Computed values

formula  case  theory  remark  result
hydroxylated wurtzite ZnO(0001), with 5.6 bridging OH per nm²  bis(ethylcyclopentadienyl)ruthenium adsorbed on a full inhibitor layer of butanethiol (bound by BuSH + OH* → C4H9S* + H2O; 5.5 per nm²), less one molecule per cell,, 1.44 nm² cell, gas at 10 Pa  transition-state theory on HSE06-D3(BJ)//r²SCAN+rVV10  not checked against measurements; the polar slab has an unscreened field; with estimated vibrations  log10 of the equilibrium fractional coverage by the intact molecule, ignoring reactions (250 °C) -9.8
Si(100)-(2×1):H with one H per dimer atom  reaction MoO2(acac)2 → MoO2(acac)* + acac* (opening one of the surface's Si-Si bonds; MoO2(acac)2 = bis(acetylacetonato)dioxomolybdenum), 2.36 nm² of surface per supercell  ωB97M-V//r²SCAN+rVV10  not checked against measurements  reaction energy (from the separated reactants to the adsorbed products) -1.10 eV
bare W(110) slab  reaction MoO2Br2 → MoO2Br* + Br*, in-plane cell area 1.13 nm², pressure of the gas 10 Pa  transition-state theory on optB88-vdW//r²SCAN+rVV10  r2SCAN+rVV10 missed its lab check on sticking probabilities; a higher saddle may lie on the way; a lower, reacted state exists; the saddle may be that of another motion  log10 of the rate constant of the reaction from the adsorbed state in s⁻¹ (250 °C) 12.5; log10 of the reverse rate constant in s⁻¹ (250 °C) 11.5; log10 of the forward rate per site in s⁻¹, ignoring the reverse reaction (250 °C) 4.1
amorphous TiO2 with an OH density of 4.1 nm⁻² and an adsorbed O-Ru(cymene)(chd·H)* left by O-H* + Ru(cymene)(chd)  reaction Ru(cymene)(chd·H)* + H2 → RuH(cymene)* + chd·H2, in-plane cell area 1.46 nm², pressure of the gas 10 Pa  transition-state theory on rev-vdW-DF2//r²SCAN+rVV10  not checked against measurements; one patch of a glass that a learned potential made  Arrhenius activation energy of desorption of the gaseous product (250 °C) 0.71 eV; log10 of the rate constant of desorption of the gaseous product in s⁻¹ (250 °C) 10.1
hydroxylated m-HfO2(-111) (2.3 terminal OH/nm², 2.3 bridging OH/nm²)  reaction O-[C3H9Si]* + MoCl5 → O-MoCl4* + [C3H9Si]Cl at a full inhibitor layer of (dimethylamino)trimethylsilane (bound by SiMe3(NMe2) + H* → SiC3H9* + C2H7N; 3.1 per nm²), less one molecule per cell,, 1.31 nm² of surface per supercell  optB88-vdW//r²SCAN+rVV10  not checked against measurements; other bonds change too; the reference layer relaxed to a lower form  transition-state energy (relative to the separated reactants) -0.46 eV; activation barrier (from the adsorbed state) 0.75 eV; reaction energy (from the separated reactants to the adsorbed products) -2.21 eV; reaction energy (from the separated reactants to the separated products) -1.76 eV
bare Mo(110)  reaction MoO2Cl2 → MoO2Cl2* (between the inhibitors) at a full inhibitor layer of CF3C2H4SH (bound by CF3C2H4SH → C3H4SF3* + ½ H2; 5.9 per nm²), less one molecule per cell,, 1.54 nm² cell, gas at 10 Pa  transition-state theory on r²SCAN+rVV10  not checked against measurements; from a constrained structure, not a true saddle; the reference layer relaxed to a lower form; the top may be a constrained point on the way into the layer; with estimated vibrations  Arrhenius activation energy of the reaction from the adsorbed state (400 °C) 0.59 eV; log10 of the prefactor of the reaction from the adsorbed state in s⁻¹ (400 °C) 12.2; log10 of the rate constant of the reaction from the adsorbed state in s⁻¹ (400 °C) 7.8; log10 of the reverse rate constant in s⁻¹ (400 °C) -9.1; log10 of the reaction probability per collision (400 °C) -6.3
bare Cu(111) versus amorphous HfO2 with 6.7 F per nm²  initial uptake of HfCl4 with no inhibitor, precursor at 10 Pa  transition-state theory on optB88-vdW//r²SCAN+rVV10 (no better than guessing on published processes)  r2SCAN+rVV10 missed its lab check on sticking probabilities; first steps on ideal surfaces, not a film's selectivity; one patch of a glass that a learned potential made; the limits are for a further step that takes 1 s or no time; the slab has a lower form; this approach missed its lab check on selectivity; uptake on fluorinated HfO2 may be too high  lower limit of log10 of the uptake rate on Cu(111) over that on fluorinated HfO2 (150 °C) -8.1; lower limit of log10 of the uptake rate on Cu(111) over that on fluorinated HfO2 (250 °C) -9.6; lower limit of log10 of the uptake rate on Cu(111) over that on fluorinated HfO2 (350 °C) -10.6; upper limit of log10 of the uptake rate on Cu(111) over that on fluorinated HfO2 (150 °C) 0.0; upper limit of log10 of the uptake rate on Cu(111) over that on fluorinated HfO2 (250 °C) 2.2; upper limit of log10 of the uptake rate on Cu(111) over that on fluorinated HfO2 (350 °C) 4.7
chlorine-functionalized SiO2(101) in the α-cristobalite phase with 4.9 Cl per nm²  reaction RuCp2 → Ru(C5H5)* + C5H5* (opening one of the surface's Si-O bonds; RuCp2 = bis(cyclopentadienyl)ruthenium), 1.63 nm² of surface per supercell  optB88-vdW//r²SCAN+rVV10  r2SCAN+rVV10 missed its lab check on barriers; other bonds change too  activation barrier (from the adsorbed state) 5.69 eV; transition-state energy (relative to the separated reactants) 5.07 eV
bare TiN(100) surface  reaction CoCp2 → C10H9Co* + H* (by C-H scission, with the H going to the surface's N; CoCp2 = bis(cyclopentadienyl)cobalt), in-plane cell area 1.16 nm², pressure of the gas 10 Pa  transition-state theory on r²SCAN+rVV10  this method missed its lab check on sticking probabilities; the product can fall back, so it assumes a further step that takes 1 s; with estimated vibrations  log10 of the net rate per site in s⁻¹, ignoring competing reactions (150 °C) -14.1; log10 of the net rate per site in s⁻¹, ignoring competing reactions (250 °C) -14.0; log10 of the net rate per site in s⁻¹, ignoring competing reactions (350 °C) -13.9; log10 of the net rate per site in s⁻¹, ignoring competing reactions (450 °C) -13.8
Ru(0001) surface with a full monolayer of hydrogen adsorbed at fcc sites  reaction Hf(NMe2)4 → HfC8H24N4(H)* (in which its N bonds to the surface's H, with what it took from the surface in brackets; Hf(NMe2)4 = tetrakis(dimethylamido)hafnium), in-plane cell area 1.01 nm², pressure of the gas 10 Pa  transition-state theory on optB88-vdW//r²SCAN+rVV10  r2SCAN+rVV10 missed its lab check on sticking probabilities; another reaction may be faster  Arrhenius activation energy of the reaction from the adsorbed state (250 °C) 0.56 eV; log10 of the rate constant of the reaction from the adsorbed state in s⁻¹ (250 °C) 8.6; log10 of the reverse rate constant in s⁻¹ (250 °C) 7.0; log10 of the forward rate per site in s⁻¹, ignoring the reverse reaction (250 °C) 3.0
native-oxide model for ruthenium consisting of a disordered RuO2 layer on Ru(0001) with 3.8 OH per square nanometre  reaction O-H* + HfCpCl3 → O-Hf(C5H5)Cl2* + HCl (HfCpCl3 = trichloro(cyclopentadienyl)hafnium), in-plane cell area 1.57 nm², pressure of the gas 10 Pa  transition-state theory on r²SCAN+rVV10  this method missed its lab check on sticking probabilities; a higher saddle may lie on the way; a structure isn't fully relaxed; includes a change of the surface's moments; one patch of a glass that a learned potential made; other bonds change too; with estimated vibrations  log10 of the net rate per site in s⁻¹, ignoring competing reactions (150 °C) -5.7; log10 of the net rate per site in s⁻¹, ignoring competing reactions (250 °C) -2.1; log10 of the net rate per site in s⁻¹, ignoring competing reactions (350 °C) 0.4; log10 of the net rate per site in s⁻¹, ignoring competing reactions (450 °C) 2.1
bare WC(0001) with an outermost W layer  reaction Mo(CO)6 → Mo(CO)5* + CO*, in-plane cell area 0.88 nm², pressure of the gas 10 Pa  transition-state theory on r²SCAN+rVV10  this method missed its lab check on sticking probabilities; a lower path may exist; with estimated vibrations  log10 of the net rate per site in s⁻¹, ignoring competing reactions (150 °C) -43.7; log10 of the net rate per site in s⁻¹, ignoring competing reactions (250 °C) -32.7; log10 of the net rate per site in s⁻¹, ignoring competing reactions (350 °C) -25.2; log10 of the net rate per site in s⁻¹, ignoring competing reactions (450 °C) -19.8
bare Cu(111) slab  reaction Ru(tmm)(CO)3 → Ru(tmm)(CO)2* + CO* (Ru(tmm)(CO)3 = tricarbonyl(trimethylenemethane)ruthenium), 0.88 nm² of surface per supercell  RPBE//r²SCAN+rVV10  r2SCAN+rVV10 missed its lab check on barriers; a lower, reacted state exists; an approximate top, which may be no true saddle  activation barrier (from the adsorbed state) 0.25 eV
amorphous Al2O3 with 7.2 OH per nm²  reaction O-H* + AsH3 → O-AsH2* + H2 (with that O pulled off the surface in the product's settled form, so that the unit has no bond to the surface), 1.11 nm² cell  r²SCAN+rVV10  this method missed its lab check on barriers; a lower path may exist; one patch of a glass that a learned potential made; the slab has a lower form  activation barrier (from the adsorbed state) 1.98 eV; transition-state energy (relative to the separated reactants) 1.57 eV
bare Rh(111) slab  tetrakis(dimethylamido)hafnium adsorbed on a full inhibitor layer of aniline (bound by aniline → C6H6N* + ½ H2; 3.0 per nm²), in-plane cell area 0.99 nm², pressure of the gas 10 Pa  transition-state theory on optB88-vdW//r²SCAN+rVV10  not checked against measurements; its electronic state is in doubt; r2SCAN+rVV10's magnetism here may be an artefact; with estimated vibrations  log10 of the equilibrium fractional coverage by the intact molecule, ignoring reactions (250 °C) -3.3
4H-SiC(0001), with one H on each top Si atom  tricarbonyl(2,3-dimethylbutadiene)ruthenium adsorbed, 0.98 nm² cell  transition-state theory on optB88-vdW//r²SCAN+rVV10  not checked against measurements; on the hexagonally stacked one of this polytype's two terraces  log10 of the rate constant of molecular desorption in s⁻¹ (150 °C) 11.6; log10 of the rate constant of molecular desorption in s⁻¹ (250 °C) 12.8
clean (001) surface of C54-type TiSi2  MoO2Cl2 adsorbed on a full inhibitor layer of bis(dimethylamino)dimethylsilane (bound by SiMe2(NMe2)2 → SiC4H12N* + C2H6N*; 1.3 per nm²), in-plane cell area 1.57 nm², pressure of the gas 10 Pa  transition-state theory on optB88-vdW//r²SCAN+rVV10  not checked against measurements; the slab has a lower form; with estimated vibrations  log10 of the equilibrium fractional coverage by the intact molecule, ignoring reactions (400 °C) 0.0
wurtzite CoO(0001) with 5.7 bridging OH per nm² (a model of cobalt's native oxide)  reaction O-H* + Hf(NMe2)4 → O-Hf(NMe2)3* + HNMe2 (Hf(NMe2)4 = tetrakis(dimethylamido)hafnium) at a full inhibitor layer of butylphosphonic acid (bound by BuPO3H2 → PC4H10O3* + H*; 2.8 per nm²), 1.40 nm² cell  HSE06-D3(BJ)//r²SCAN+rVV10  not checked against measurements; a product has no bond to the surface, and might desorb; a surface atom is drawn up, over an unknown barrier; other bonds change too  reaction energy (from the separated reactants to the adsorbed products) -1.85 eV; reaction energy (from the separated reactants to the separated products) -1.35 eV
m-ZrO2(-111), hydroxylated with 4.5 μ2-OH per nm², bearing the product of O-H* + MoO2Br2 → O-MoO2Br* + HBr  H2 adsorbed, 1.33 nm² of surface per supercell  transition-state theory on ωB97M-V//r²SCAN+rVV10  not checked against measurements  Arrhenius activation energy of molecular desorption (250 °C) 0.10 eV; log10 of the rate constant of molecular desorption in s⁻¹ (150 °C) 12.6; log10 of the rate constant of molecular desorption in s⁻¹ (250 °C) 12.9; log10 of the rate constant of molecular desorption in s⁻¹ (350 °C) 13.0; log10 of the rate constant of molecular desorption in s⁻¹ (450 °C) 13.1
clean distorted cubic-phase TaN(100)  reaction Ru(dmbd)(CO)3 → C9H9O3Ru* + H* (by C-H scission, with the H going to the surface's N; Ru(dmbd)(CO)3 = tricarbonyl(2,3-dimethylbutadiene)ruthenium), 1.54 nm² of surface per supercell  rev-vdW-DF2//r²SCAN+rVV10  r2SCAN+rVV10 missed its lab check on barriers; a structure isn't fully relaxed; its electronic state is in doubt; the ideal slab's distortion is peculiar to this cell  transition-state energy (relative to the separated reactants) -1.08 eV
AlN(0001), with NH2 on three in four of the top Al atoms and NH3 on the rest, carrying the product of Ru(chd)(CO)3 → Ru(chd)(CO)2* + CO  reaction Ru(chd)(CO)2* + H2 → Ru(chd)(CO)(H2)* + CO (with further changes of bonds), 1.00 nm² of surface per supercell  r²SCAN+rVV10  not checked against measurements; the polar slab has an unscreened field; the reference surface relaxed to a lower form; the surface rearranged as it relaxed  reaction energy (from the separated reactants to the adsorbed products) 1.38 eV; reaction energy (from the separated reactants to the separated products) 1.57 eV; desorption energy of the gaseous product 0.19 eV
Si0.5Ge0.5(100)-(2×1) with the dangling bond of each dimer atom saturated by one H  reaction Ge-H* + MoCl5 → Ge-Cl* + MoHCl4, 1.22 nm² of surface per supercell  rev-vdW-DF2//r²SCAN+rVV10  not checked against measurements; one random arrangement of the alloy  reaction energy (from the separated reactants to the adsorbed products) -0.58 eV; reaction energy (from the separated reactants to the separated products) -0.02 eV; desorption energy of the gaseous product 0.56 eV
amorphous MoO3 with 4.1 OH/nm² (model of the native oxide on Mo)  reaction Ru(tmm)(CO)3 → Ru(tmm)(CO)2* + CO (Ru(tmm)(CO)3 = tricarbonyl(trimethylenemethane)ruthenium) at a full inhibitor layer of 3-hexyne (bound by hexyne + H* → C6H11*; 2.7 per nm²), less one molecule per cell,, in-plane cell area 1.46 nm², pressure of the gas 10 Pa  transition-state theory on rev-vdW-DF2//r²SCAN+rVV10  not checked against measurements; an unconfirmed saddle; one patch of a glass that a learned potential made; with estimated vibrations  log10 of the rate constant of the reaction from the adsorbed state in s⁻¹ (250 °C) -5.9; log10 of the reverse rate constant in s⁻¹ (250 °C) 10.0
bare TiC(100) surface  reaction Ru(dmbd)(CO)3 → Ru(dmbd)(CO)2* + CO* (Ru(dmbd)(CO)3 = tricarbonyl(2,3-dimethylbutadiene)ruthenium), 1.21 nm² of surface per supercell  r²SCAN+rVV10  not checked against measurements  reaction energy (from the separated reactants to the adsorbed products) -2.20 eV
amorphous Si2N2O surface model with NH2, OH and NH groups at respective areal densities of 1.7, 3.4 and 3.4 nm⁻²  reaction O-H* + Hf(NMe2)4 → O-Hf(NMe2)3* + HNMe2 (Hf(NMe2)4 = tetrakis(dimethylamido)hafnium) at a full inhibitor layer of (dimethylamino)trimethylsilane (bound by SiMe3(NMe2) + H* → SiC3H9* + C2H7N; 2.5 per nm²), 1.18 nm² of surface per supercell  optB88-vdW//r²SCAN+rVV10  not checked against measurements; from a constrained structure, not a true saddle; its edge-sharing tetrahedra may be unusually reactive; one patch of a glass that a learned potential made; the slab has a lower form  transition-state energy (relative to the separated reactants) 3.31 eV; activation barrier (from the adsorbed state) 4.25 eV; shift of the transition-state energy by the inhibitor (inhibited less uninhibited surface, each at its best site) 4.83 eV